Computed values

| Compound | Case | Method | Remark | Result |
|---|---|---|---|---|
| hexafluoroacetylacetone (enol) adsorbed on W(110), with half a layer of O in threefold hollows (2×1) | undissociated, 0.88 molecules/nm² | vdW-DF2 | not checked against measurements | adsorbate binding energy E_b (more negative = stronger binding) -0.55 eV |
| clean NiAl(110) with adsorbed MoOCl4 | undissociated, 1.08 molecules/nm² | rev-vdW-DF2 | the same calculation in r2SCAN+rVV10 missed its lab check; at best metastable, as a reacted form is lower in r2SCAN+rVV10 | adsorbate binding energy E_b (more negative = stronger binding) -2.88 eV |
| CH4/a-SiO2 (dried surface, strained exposed Si, 1.4 free OH nm⁻²) | undissociated, 0.69 molecules/nm² | r2SCAN+rVV10 | this method missed its lab check; one small patch, and a learned potential made the glass; the surface is metastable, as it has a lower form | adsorbate binding energy E_b (more negative = stronger binding) -0.26 eV |
| BCl3 on a-Al2O3 with 7.2 F per nm² | undissociated, 0.90 molecules/nm² | rev-vdW-DF2//r2SCAN+rVV10 | not checked against measurements; partly dissociated, with a bond stretched by over 18%; one small patch, and a learned potential made the glass; the surface is metastable, as it has a lower form; at best metastable, as a reacted form is lower in r2SCAN+rVV10; a bond of the surface opens | adsorbate binding energy E_b (more negative = stronger binding) -1.36 eV |
| C2H4 adsorption complex on O-terminated TiN(111), with the O overlayer continuing the N sublattice at 1 ML and one third of its atoms bonded to H | undissociated, 1.08 molecules/nm² | r2SCAN+rVV10 | not checked against measurements; an idealized termination | adsorbate binding energy E_b (more negative = stronger binding) -0.39 eV |
| NH3 on NH2/NH-covered amorphous Si3N4 (4.3 and 4.3 per nm², respectively) | undissociated, 0.86 molecules/nm² | r2SCAN+rVV10 | not checked against measurements; one small patch, and a learned potential made the glass; the surface is metastable, as it has a lower form | adsorbate binding energy E_b (more negative = stronger binding) -0.61 eV |
| SiF3N(CH3)2 adsorbed on the Si-terminated C54 TiSi2(111) surface | - | rev-vdW-DF2 | this method missed its lab check | adsorption energy ΔE_ads (exothermic negative) -0.51 eV; formation energy referenced to gas-phase CH4, NH3, SiH4, HF and H2 -3.09 eV |
| SiMe3(OH) adsorbed on Si(100)-(2×1), with one OH and one H on each dimer, and every OH on the same side of the row | coverage 0.85 per nm², intact | r2SCAN+rVV10 in VASP | not checked against measurements | adsorbate binding energy E_b (more negative = stronger binding) -0.85 eV |
| MoO2F(ads) on Mo(110) | - | optB88-vdW//rev-vdW-DF2 | the same calculation in rev-vdW-DF2 missed its lab check | adsorption energy ΔE_ads (exothermic negative) -5.28 eV; energy of formation from Mo(s), HF(g), H2O(g) and H2(g) -3.75 eV |
| SiCl2(ads) on Rh(111) | - | RPBE//rev-vdW-DF2 | the same calculation in rev-vdW-DF2 missed its lab check | adsorption energy ΔE_ads (exothermic negative) -2.53 eV; formation energy (gas-phase references: HCl, SiH4, H2) -2.61 eV |
| CpH adsorbed on Si-terminated ZrSi2(021) (axes c < a < b) | - | r2SCAN+rVV10//rev-vdW-DF2 | the same calculation in rev-vdW-DF2 missed its lab check | adsorption energy ΔE_ads (exothermic negative) -1.72 eV; ΔE_form (ref. CH4(g) and H2(g)) 5.04 eV |
| SiMe3F adsorbed on a free monolayer of MoS2 | undissociated, 0.72 molecules/nm² | RPBE-D3//r2SCAN+rVV10 | not checked against measurements | adsorbate binding energy E_b (more negative = stronger binding) -0.37 eV |
| SiH2(NHtBu)2 adsorbed on Ge(100)-(2×1), with one Cl on each dimer atom | undissociated, 0.39 molecules/nm² | ωB97M-V//r2SCAN+rVV10 | not checked against measurements | adsorbate binding energy E_b (more negative = stronger binding) -0.54 eV |
| NMe3 adsorbed on fluorinated monoclinic HfO2(-111), with 18.3 F per nm² | coverage 0.76 per nm², intact | RPBE-D3//r2SCAN+rVV10 | not checked against measurements; the surface is metastable, as it has a lower form; a bond of the surface opens | adsorbate binding energy E_b (more negative = stronger binding) -0.63 eV |
| NH3 adsorbed on bare In0.5Ga0.5As(110) | coverage 0.69 per nm², intact | RPBE-D3//r2SCAN+rVV10 | the same calculation in r2SCAN+rVV10 missed its lab check; the alloy is an ordered stand-in | adsorbate binding energy E_b (more negative = stronger binding) -1.03 eV |
| clean GaSb(110) with adsorbed AlCl3 | undissociated, 0.63 molecules/nm² | r2SCAN+rVV10 | this method missed its lab check; counts from the monomer, though the vapour can be largely dimers | adsorbate binding energy E_b (more negative = stronger binding) -1.80 eV |
| MoCl3 adsorbed on Si-terminated Mo5Si3(110) | - | rev-vdW-DF2 | this method missed its lab check | adsorption energy ΔE_ads (exothermic negative) -4.93 eV; formation energy referenced to solid Mo and gas-phase HCl and H2 -3.84 eV |
| iPrOH adsorbed on hydroxylated anatase TiO2(001), with 4.7 terminal OH per nm² | undissociated, 0.78 molecules/nm² | HSE06-D3//r2SCAN+rVV10 | not checked against measurements; the real surface's reconstruction is left out | adsorbate binding energy E_b (more negative = stronger binding) -0.92 eV |
| Ru(chd)(CO)3 adsorbed on Ru/Si-terminated CsCl-type RuSi(110) precovered with 12.9 Si per nm² | 1.7 nm² cell, chd: 1,3-cyclohexadiene | optB88-vdW//rev-vdW-DF2 | the same calculation in rev-vdW-DF2 missed its lab check on clean surfaces | adsorption energy ΔE_ads (exothermic negative) -0.88 eV; adsorption energy relative to that on the clean surface (positive = destabilized) -0.16 eV |
| cyclic CH(CH2CH3)CH2CH2CH2CH2CH2 adsorbed on the Ru(10-11) surface | - | r2SCAN+rVV10//rev-vdW-DF2 | the same calculation in rev-vdW-DF2 missed its lab check | adsorption energy ΔE_ads (exothermic negative) -1.20 eV; ΔE_form (ref. CH4(g) and H2(g)) 4.50 eV |
| AlMe2Cl adsorbed on bare rutile GeO2(110) | undissociated, 0.93 molecules/nm² | RPBE-D3//r2SCAN+rVV10 | not checked against measurements; depends on the slab's thickness; counts from the monomer, though the vapour can be largely dimers; at best metastable, as a reacted form is lower in r2SCAN+rVV10 | adsorbate binding energy E_b (more negative = stronger binding) -1.89 eV |
| HCl adsorbed on Cu(111) | - | r2SCAN+rVV10//rev-vdW-DF2 | the same calculation in rev-vdW-DF2 missed its lab check | adsorption energy ΔE_ads (exothermic negative) -0.25 eV |
| cyclo[C(CCH2)CHCHCHCH] on Ni-terminated δ-Ni2Si(100) (axes b < a < c) | - | r2SCAN+rVV10//rev-vdW-DF2 | the same calculation in rev-vdW-DF2 missed its lab check | adsorption energy ΔE_ads (exothermic negative) -3.34 eV; ΔE_form (ref. CH4(g) and H2(g)) 8.07 eV |
| CH3OH adsorbed on Si-terminated tetragonal WSi2(112) | - | r2SCAN+rVV10//rev-vdW-DF2 | the same calculation in rev-vdW-DF2 missed its lab check | adsorption energy ΔE_ads (exothermic negative) -0.87 eV; formation energy (gas-phase references: CH4, H2O, H2) 0.41 eV |
| AlMe2Cl adsorbed on diamond(100)-(2×1), with one H on each dimer atom | coverage 0.99 per nm², intact | r2SCAN+rVV10 | not checked against measurements; counts from the monomer, though the vapour can be largely dimers | adsorbate binding energy E_b (more negative = stronger binding) -0.46 eV |
| HF on the clean W-terminated WC(0001) surface | undissociated, 1.14 molecules/nm² | vdW-DF2 | the same calculation in r2SCAN+rVV10 missed its lab check | adsorbate binding energy E_b (more negative = stronger binding) -0.25 eV |
| Nb(CH3)3Cl2 surface species on a NbSi2(10-12) slab with silicon termination | - | RPBE//rev-vdW-DF2 | the same calculation in rev-vdW-DF2 missed its lab check | adsorption energy ΔE_ads (exothermic negative) 0.41 eV; energy of formation from Nb(s), CH4(g), HCl(g) and H2(g) 1.87 eV |
| AlClF2 adsorbed on the Al/Co-terminated CoAl(110) surface | - | rev-vdW-DF2 | this method missed its lab check | adsorption energy ΔE_ads (exothermic negative) -2.01 eV; energy of formation from Al(s), HCl(g), HF(g) and H2(g) -5.50 eV |
| atomic I adsorbed on Hf/N-terminated HfN(100) | - | rev-vdW-DF2 | this method missed its lab check; the program warned about an electronic state | adsorption energy ΔE_ads (exothermic negative) -3.72 eV; ΔE_form (ref. HI(g) and H2(g)) -2.59 eV |
| Ru(C6H6)(chd) adsorbed on Al-terminated RuAl(100) | chd: 1,3-cyclohexadiene | rev-vdW-DF2 | this method missed its lab check | adsorption energy ΔE_ads (exothermic negative) -0.63 eV; formation energy referenced to solid Ru and gas-phase CH4 and H2 13.13 eV |
| CH4 on bare C-type (bixbyite) Y2O3(111) | undissociated, 0.52 molecules/nm² | rev-vdW-DF2//r2SCAN+rVV10 | - | adsorbate binding energy E_b (more negative = stronger binding) -0.27 eV |
| SiH2Cl2 adsorbed on amorphous Si2N2O with 1.7 NH2, 3.4 OH and 3.4 NH per nm² | coverage 0.85 per nm², intact | RPBE-D3//r2SCAN+rVV10 | not checked against measurements; one small patch, and a learned potential made the glass; the surface is metastable, as it has a lower form | adsorbate binding energy E_b (more negative = stronger binding) -0.51 eV |